Calculated properties

We ran BEEF-vdW on rev-vdW-DF2 geometries on an ordered monolayer of the alkyne C12H5F17 (R-C≡CH → RCC* + ½ H2, R = 1H,1H,2H,2H-perfluorodecyl) on pristine Au(111) (remark: this kind of calculation missed its lab check; without the herringbone reconstruction) and found that its optimal packing density among 2.29, 2.75 and 3.43 (lowest energy per molecule) is 3.43 molecules/nm².

We ran PBEsol ΔSCF on r2SCAN+rVV10 geometries on an N atom (in C11H24HfN3; bonded to H, 2 C and Hf; donating an H bond to O) of reacted HfCp(NMe2)3 (turned into C11H24HfN3 (with H from the slab, on O)) on OH-terminated m-ZrO2(-111) (4.5 bridging OH nm⁻²) (adsorbed at a surface density of 0.75 × 10¹⁴ per cm²) (remark: not checked against measurements; other products may be lower) and found that its core-level N 1s binding-energy shift relative to N bonded to 2 C and Hf in gaseous HfCp(NMe2)3, a mean over 3 such atoms is 0.91 eV.

When the reaction O-H* + (O)2Ti(OiPr)2* → (O)3Ti(OiPr)* + iPrOH (later ligand exchange; following O-H* + Ti(OiPr)4 → O-Ti(OiPr)3* + iPrOH and then O-H* + O-Ti(OiPr)3* → (O)2Ti(OiPr)2* + iPrOH; the grafted Ti is bonded to two O and one OH of the surface) on hydroxylated α-Al2O3(0001), with 15.3 bridging OH per nm² (1.37 nm² cell) is calculated with r2SCAN+rVV10 (remark: charges from the smooth valence density), the net charge on the reacting H atom from Bader analysis of the transition state is 0.64 e and the net charge on the reacting Ti atom from Bader analysis of the transition state is 2.27 e.

We ran GGA-PBEsol on the band of the bend of OH bonded to Ru and Si (mixed with the rock of CH3 bonded to C; one mode per cell) at the reacting site after the step O-H* + Ru(EtCp)(dmpd) → O-Ru(dmpd)* + EtCpH (dmpd = 2,4-dimethylpentadienyl) on hydroxylated α-cristobalite SiO2(101) (single silanols, 4.9 OH/nm²) (cell area 1.6 nm²) (remark: not checked against measurements; the product may have lower forms; rough, from few k-points) and found that its integrated IR absorption intensity per cell, summed over both in-plane polarisations is 120 km/mol.

When Mo/graphene (single adatom) at 1.5% biaxial tension is calculated with transition-state theory on r2SCAN+rVV10 (remark: this method missed its lab check on barriers; functionals disagree on its spin; the prefactor is assumed, and may be tenfold off; only a scale, as the barrier is under 3 kT), the Γ_hop per path in the easiest direction at 25 °C is 4.9e+12 s⁻¹, the Γ_hop per path in the easiest direction at 100 °C is 6.5e+12 s⁻¹, the Γ_hop per path in the easiest direction at 250 °C is 9.5e+12 s⁻¹ and the Γ_hop per path in the easiest direction at 400 °C is 1.3e+13 s⁻¹.

When yttrium-doped c-SrTiO3 (Pm-3m) (Y on 6.25% of Sr sites, 1.0×10²¹ Y atoms per cm³) (periodically doped with neutral impurities, r2SCAN cell parameters from before doping, excluding SOC) is calculated with TASK on r2SCAN geometries (remark: the same calculation in HSE06 missed its lab check; forms that distort the whole host were lower), the E_F − E_V is 2.965 eV, the m*_opt (electrons) is 0.773 m_e and the intraband plasma frequency is 1.37 eV.

When O-site P (P_O) in paratellurite (TeO2) (chemical potentials referenced to the elemental phases) is calculated with rev-vdW-DF2 with HSE06 band edges (remark: not checked against measurements), the defect formation energy E^f for a mid-gap Fermi level is 2.17 eV and the q minimizing the formation energy E_f(q) at E_F = E_g/2 above the VBM is 1 e.

We ran PBEsol on r2SCAN geometries on a recoil event initiated on the phosphorus sublattice of gallium phosphide (GaP) [F-43m] (PKA bonded to 4 Ga, 144-atom supercell, T = 0 K, recoil about 3° off [-1-1-1] and 3° from the direction to a bonded neighbor, impact parameter 0.1 Å with the Ga atom 2.4 Å ahead, single trajectory at a PKA energy of 14.3 eV) (remark: not checked against measurements) and found that its stored energy of the relaxed damage is 5.56 eV.